DFT results

We ran rev-vdW-DF2 on an ordered monolayer of the sulfonic acid C6H6O3S (R-SO3H → RSO3* + H*, R = phenyl, H* on a surface anion) on bare tetragonal SrTiO3(001), SrO-ended (coverage 2.2 molecules nm⁻², 2 per surface cell) (remark: this kind of calculation missed its lab check; such changes were mostly too negative) and found that its ΔWF upon coating (vacuum-level offset, band bending not included) is 1.51 eV.

We ran r²SCAN+rVV10 on rev-vdW-DF2 geometries on an ordered monolayer of the amine C6H7N (R-NH2 → RNH2*, R = phenyl) on uncoated rutile-phase GeO2(110) (coverage 3.74 molecules nm⁻², 2 per surface cell) (remark: this kind of calculation missed its lab check; sensitive to the slab's thickness; such changes were mostly too negative; not every molecule is bonded to the surface) and found that its ΔWF upon coating (vacuum-level offset, band bending not included) is -2.89 eV.

We ran BEEF-vdW on rev-vdW-DF2 geometries on an ordered monolayer of the carboxylic acid C3H6O2 (R-COOH → RCOO* + ½ H2, R = ethyl) on clean platinum (111) surface (coverage 5 molecules nm⁻², 1 per surface cell) (remark: this kind of calculation missed its lab check; such changes were mostly too negative) and found that its ΔWF upon coating is -1.98 eV.

When an ordered monolayer of the carboxylic acid C13H26O2 (R-COOH → RCOO* + ½ H2, R = dodecyl) on adsorbate-free ZrN(100) (coverage 3.18 molecules nm⁻², 1 per surface cell) is calculated with rev-vdW-DF2 (remark: this kind of calculation missed its lab check; such changes were mostly too negative), the ΔWF upon coating is 0.08 eV.

We ran BEEF-vdW on rev-vdW-DF2 geometries on an ordered monolayer of the carboxylic acid C13H23F3O2 (R-COOH → RCOO* + H*, R = 12,12,12-trifluorododecyl, H* on a surface anion) on uncoated rutile-phase TiO2(110) (coverage 2.61 molecules nm⁻², 1 per surface cell) (remark: this kind of calculation missed its lab check; sensitive to the slab's thickness; such changes were mostly too negative) and found that its ΔWF upon coating (vacuum-level offset, band bending not included) is -0.25 eV.

We ran BEEF-vdW on rev-vdW-DF2 geometries on an ordered monolayer of the amine C4H11N (R-NH2 → RNH2*, R = butyl) on clean silver (111) surface (coverage 5.56 molecules nm⁻², 2 per surface cell) (remark: this kind of calculation missed its lab check; such changes were mostly too negative; not every molecule is bonded to the surface) and found that its ΔWF upon coating is -1.73 eV.

We ran BEEF-vdW on rev-vdW-DF2 geometries on an ordered monolayer of the aminosilane C14H16F17NSi (O-H* + R-SiMe2(NMe2) → O-SiMe2R* + HNMe2, R = 1H,1H,2H,2H-perfluorodecyl) on hydroxylated α-Al2O3(1-102), with 4.1 terminal OH and 4.1 bridging OH per nm² (2.05 molecules per nm², 1 per cell) (remark: this kind of calculation missed its lab check; such changes were mostly too negative) and found that its ΔWF upon coating (vacuum-level offset, band bending not included) is 0.51 eV.

We ran optB88-vdW on rev-vdW-DF2 geometries on an ordered monolayer of the carboxylic acid C8H8O2 (R-COOH → RCOO* + H*, R = benzyl, H* on a surface anion) on bare wurtzite ZnO(10-10) (2.98 molecules per nm², 1 per cell) (remark: this kind of calculation missed its lab check; such changes were mostly too negative) and found that its ΔWF upon coating (vacuum-level offset, band bending not included) is -0.83 eV.

When an ordered monolayer of the carboxylic acid C3H6O2 (R-COOH → RCOO* + H*, R = ethyl, H* on a surface anion) on adsorbate-free GaN(10-10) (coverage 3.04 molecules nm⁻², 1 per surface cell) is calculated with r²SCAN+rVV10 on rev-vdW-DF2 geometries (remark: this kind of calculation missed its lab check; such changes were mostly too negative), the ΔWF upon coating (vacuum-level offset, band bending not included) is -1.58 eV.

When an ordered monolayer of the alkene C8H7F9 (Si-H* + R-CH=CH2 → Si-CH2CH2R*, R = 1H,1H,2H,2H-perfluorohexyl) on H-capped Si(111) (every first-layer Si bearing a single H) (coverage 2.23 molecules nm⁻², 2 per surface cell) is calculated with BEEF-vdW on rev-vdW-DF2 geometries (remark: this kind of calculation missed its lab check; such changes were mostly too negative), the ΔWF upon coating (vacuum-level offset, band bending not included) is -0.16 eV.

We ran BEEF-vdW on rev-vdW-DF2 geometries on an ordered monolayer of the aminosilane C12H29NSi (O-H* + R-SiMe2(NMe2) → O-SiMe2R* + HNMe2, R = octyl) on hydroxylated rutile SnO2(110), with 4.7 terminal OH and 4.7 bridging OH per nm² (2.33 molecules per nm², 1 per cell) (remark: this kind of calculation missed its lab check; sensitive to the slab's thickness; such changes were mostly too negative) and found that its ΔWF upon coating (vacuum-level offset, band bending not included) is -0.24 eV.

We ran optB88-vdW on rev-vdW-DF2 geometries on an ordered monolayer of the phosphonic acid C8H19O3P (R-PO(OH)2 → RPO3H* + H*, R = octyl, H* on a surface anion) on clean hexagonal La2O3(0001) slab (coverage 4.99 molecules nm⁻², 2 per surface cell) (remark: this kind of calculation missed its lab check; such changes were mostly too negative; protons moved, so the layer isn't quite the equation's product; includes a rearrangement of the surface) and found that its ΔWF upon coating (vacuum-level offset, band bending not included) is -0.12 eV.